Q: What does r²SCAN+rVV10 give for a neutral Sb-on-Mn antisite (site 2 of 2) in Mn3Pd12Sb (space group P4/mmm) (32-atom cell, from the pure elements) (remark: doubtful: it includes the strain energy of another functional's geometry)?
A: The formation energy is -0.28 eV.

Task: estimate the LDA result for a neutral In-on-Al antisite in CaInAlS4 (space group Cmcm) (28-atom cell, from the pure elements) (remark: doubtful: it includes the strain energy of another functional's geometry).
Answer: formation energy 1.35 eV